Computed values

Task: estimate the r2SCAN result for C₆FeMn₂N₆ (P-31m).
Answer: ratio of bulk modulus to shear modulus 2.31, longitudinal sound velocity v_L 6.51 km/s, v_t 3.41 km/s, average acoustic velocity 3.82 km/s, Θ_D 480 K and minimum lattice thermal conductivity κ_min 1.3 W/(m·K)

Task: estimate the r²SCAN+U result for BH₂KMnO₉P₂ (P2₁/c).
Answer: ratio of bulk modulus to shear modulus 2.17, longitudinal sound velocity v_L 5.53 km/s, v_t 2.95 km/s, average acoustic velocity 3.30 km/s, Θ_D 434 K and minimum lattice thermal conductivity κ_min 1.2 W/(m·K)